First-principles data

With PBE+D3(BJ), we obtain for P substituting for Se (next to 3 W) in TaWSe4 (P-6m2) (under +0.5% of biaxial strain in the (0001) plane, 1 in 16) an energy of substitution of 1.0 eV. Calculations on the (11-20) surface of CaGe2 (P63mc) (6.0 Å film) with PBEsol yield a density of states within about 0.2 eV of the Fermi energy of 0.436 states/eV per atom. With MACE-MPA-0+D3(BJ) (machine-learned potential), we obtain for Hg2AlIn3Te8 (C2) a bulk modulus B0 of 31 GPa. With PBEsol, we obtain for K2MgZnF6 (Fm-3m) a mass density of 3.598 g/cm^3, a ⟨dNN⟩ of 2.165 angstrom, an a of 8.043 angstrom, an average distance between Mg and its 6 nearest neighbours of 1.990 angstrom and an average distance between Zn and its 6 nearest neighbours of 2.032 angstrom.